{"formula": "RbMo3S3", "sg": "P6_3/m", "xc": "PBEsol", "density [g/cm³]": 5.09, "energy above competing phases [meV/atom]": -35}
{"formula": "HoNi2Al5", "sg": "Immm", "case": "hydrogen at an interstitial site (H_i)", "xc": "r2SCAN", "remark": "4f moments left out", "binding energy of one added H atom [eV]": 0.00, "volume that one added H atom takes up [Å³]": 2.0, "change of the cell's net moment with one H atom added [μB]": 0.00}
{"formula": "aluminium monotelluride", "sg": "P6_3/mmc", "xc": "HSE06+D3", "energy of formation [eV/atom]": -0.4}
{"formula": "(1 1 -2) arsenic monosulfide surface", "sg": "C2/c", "xc": "r2SCAN+rVV10", "surface energy [J/m2]": 0.2}
{"formula": "(0 1 0) Rh3B surface", "sg": "Cmcm", "xc": "the study of adsorption in HSE06+D4 (starting from r2SCAN's structures)", "adsorption energy of H by HSE06+D4 [eV]": -0.72}
{"formula": "Mn4Ge", "sg": "I4/m", "xc": "r2SCAN", "largest atomic moment [μB]": 3.56, "magnetisation [T]": 0.00, "size of the spin polarisation at Fermi level [%]": 0.00, "lead of parallel spins over the best other order [meV per magnetic atom]": -187.8}
{"formula": "CsCl-type IrAl", "xc": "PBEsol", "density [g/cm³]": 13.63, "energy above competing phases [meV/atom]": -123, "states at Fermi level [per eV per atom]": 0.20, "experimental value": "density = 13.709 g/cm³ (X-ray)"}
{"formula": "Mg15SnB144N16", "sg": "R3m", "case": "gap: HSE06, wavelength: 589, thickness: 500", "xc": "r2SCAN with independent particles and HSE06's gap, where absorption reaches 1 per μm", "remark": "by direct transitions alone, 0.42 eV above the indirect gap", "photon energy at which absorption reaches 1 per μm [eV]": 2.10}